DFT results

At the DFT (PBEsol) level, polar orthorhombic (Pca21) ZrO2 with Mg on 9.38% of the cation sites and compensating vacancies on 4.69% of the O sites (stress-free, one quasi-random Zr29Mg3O61 cell, uniform polarization reversal through the tetragonal structure) (remark: not checked against measurements; a more distorted form of the stress-free polar phase is lower) shows an end-point energy difference of the switching path (final minus initial) at fixed dopant arrangement of 13.0 meV per formula unit and a c-axis spontaneous polarization, half the polarization change on switching of 41.0 μC cm⁻².